First-principles data

- Cd2Ba2P2O (I4/mmm): HSE06 bulk modulus B_0 51 GPa
- chalcopyrite MgGeP2: PET-OMAD-S (machine-learned potential) bulk modulus B_0 67 GPa
- GaLaSiN (P4/nmm): PET-OMat-S (machine-learned potential) bulk modulus B_0 80 GPa
- Al3GaIn2P6 (P31m): PBEsol bulk modulus B_0 79 GPa
- Mo2ZrN3 (R32): PBEsol bulk modulus B_0 331 GPa
- TaTe4 (P4/mcc): r²SCAN bulk modulus B_0 38 GPa
- CdMg2O3 (P-3m1): r²SCAN bulk modulus B_0 160 GPa
- AuPt2Y2Ca (I4mm): HSE06 bulk modulus B_0 80 GPa